First-principles data

trimethylsiloxy-functionalized α-cristobalite SiO₂(101) (2.4 OSiMe3 and 2.4 OH per nm²) with adsorbed CO, coverage 0.61 per nm², intact / CCSD(T)-corrected RPA+rSE//r2SCAN+rVV10 (remark: not checked against measurements; one of several forms of this termination) / binding energy to the surface (negative if bound) -0.23 eV
Pca2₁ Hf₀.₂₅Zr₀.₇₅O₂, stress-free, one quasi-random Zr24Hf8O64 cell, lowest unconstrained path found for polarization reversal in 32 formula units / r2SCAN (remark: not checked against measurements; its saddle is one of uniform reversal) / switching barrier Eb 50.1 meV per formula unit
gas-phase ion-pair formation e⁻ + HfF(NMe2)3 → Hf(NMe2)3⁺ + F⁻ + e⁻ / ωB97M-V//ωB97X-D3(BJ) (remark: not checked against measurements) / thermodynamic threshold energy at 0 K 9.04 eV
gaseous WSCl3⁺, singlet, cation of: trichlorosulfidotungsten / ωB97X-D3(BJ) / zero-point energy correction 0.176 eV / lowest harmonic frequency 126 cm-1 / max. harmonic vib. freq. 646 cm-1